Calculated properties

gaseous Y(OH)3⁺, doublet, cation of: trihydroxoyttrium by ωB97X-D3(BJ) → min. Y-O distance (centre to ligand) 1.950 Å, max. central atom-ligand distance d(Y-O) 2.099 Å, minimum O-Y-O angle 65 deg, θ_max(O–Y–O) 120 deg